DFT results

When a (001)-oriented surface of CrBr<sub>2</sub> (space group P4<sub>2</sub>/mnm) (3.7 Å film) is calculated with r2SCAN+SOC, the ionization potential is 5.72 eV. We ran r2SCAN+D3(BJ) on a free-standing 2D crystal of Sb<sub>4</sub>S<sub>3</sub>Te<sub>3</sub> (space group P2/m) (2 layers) and found that its ionization potential is 5.00 eV. When a (010)-oriented surface of MgCdSSe (space group Pmc2<sub>1</sub>) (14.4 Å film) is calculated with HISS, the ionization potential is 7.05 eV. When the (010) surface of SrN6 (space group Fddd) (8.6 Å film) is calculated with DFT-HSE06, the ionization potential is 6.27 eV. When a sheet of SnTiHfS₆ (space group Cm, monoclinic) (2 layers thick) is calculated with DFT-r2SCAN (remark: doubtful), the ionization potential is 6.75 eV. When a free-standing 2D crystal of HgSe (space group Pnma) (1 layer) is calculated with r2SCAN+rVV10, the ionization potential is 5.30 eV. When HgSe (F-43m) is measured, the ionisation energy is 5.8 eV (photoelectric threshold). When a free-standing 2D crystal of Hf<sub>3</sub>PtSe<sub>8</sub> (space group C2/m) (2 layers) is calculated with DFT (LDA), the ionization potential is 5.50 eV. When a (110)-oriented surface of fergusonite LaNbO<sub>4</sub> (space group C2/c) (14.6 Å film) is calculated with DFT-r2SCAN, the ionization potential is 5.28 eV. We ran DFT (LDA) on a (010)-oriented surface of wurtzite-derived ZnTiN<sub>2</sub> (6.5 Å film) and found that its ionization potential is 4.69 eV. When a free-standing 2D crystal of LaHBr<sub>2</sub> (space group P6<sub>3</sub>/mmc) (1 layer) is calculated with DFT (LDA), the ionization potential is 7.23 eV. When a (10-10)-oriented surface of Mg<sub>3</sub>N<sub>2</sub> (space group P6<sub>3</sub>/mmc) (12.0 Å film) is calculated with vdW-DF-cx, the ionization potential is 3.49 eV. When a free-standing 2D crystal of As<sub>2</sub>SSe<sub>2</sub> (space group R-3m) (3 layers) is calculated with HSEsol, the ionization potential is 5.51 eV.